DFT results

Calculations on HfZrO4 (Pban) with DFT-PBEsol yield a volume of 10.9 Å³ per atom.
With WC, we obtain for hexagonal close-packed yttrium (under 4 GPa pressure) a density of states within about 0.2 eV of the Fermi level of 1.915 states/eV per atom and a mean Fermi velocity of 2.596 10⁵ m/s.
With SCAN, we obtain for Ta6WB7 (tantalum tungsten boride) (C2/m) (in the unit cell of Ta6WC7) a density of states within about 0.4 eV of the Fermi level of 0.197 states/eV per atom.
Calculations on SiSn (Cm) (-2% biaxial strain in the (100) plane) with PET-OMAD-S (machine-learned potential) yield a volume of 26.0 Å³ per atom.
With Stillinger-Weber (force field), we obtain for Cd4SSe2Te (Pmm2) (-1% uniaxial strain along [010]) an energy relative to the unstrained cell of 0.623 meV/atom and a uniaxial stress, positive in tension of -0.712 GPa.
Calculations on SrC2N2Se2 (C2/c) (ε_[001] = -1.2%, uniaxial) with PBE+D3(BJ) (remark: doubtful) yield a hole mass (harmonic mean over directions) of 2.215 m_e.
With DFT-PBE, we obtain for Ga2InBSb4 (P3m1) a volume of 28.5 Å³ per atom.
With DFT-PBE, we obtain for TaNbW2Si8 (tantalum niobium tungsten silicide) (Cmmm) (Cmmm ordered phase, 50% dissimilar pairs) (remark: doubtful: it includes the strain energy of another functional's geometry) an energy relative to the Cmm2 order with 50% unlike pairs of 2.380 meV/atom.